DFT results

We ran DFT-PBEsol on ScGaAl₂N₄ in Pm, No. 6 (+1.5% [010] uniaxial strain) and found that its cell parameter a is 5.078 Å, its unit-cell parameter b is 3.270 Å, its c-axis lattice parameter is 5.606 Å, its crystal density is 4.008 g/cm3, its average nearest-neighbor distance ⟨dNN⟩ is 1.919 Å and its shortest Sc–neighbor distance in the first coordination shell is 2.026 Å. When GeSi8C in Imm2 is calculated with DFT (LDA), the E_form is 0.19 eV/atom. When Ni8CO in P4/mmm (no spin) is calculated with DFT-PBE, the electronic DOS in a window of about ±0.2 eV centered on the Fermi energy is 1.548 states/eV per atom. When CoNiSi₄ in R-3m, No. 166 (-1.5% [0001] uniaxial strain) is calculated with DFT-PBEsol, the theoretical bandgap energy is 0.00 eV.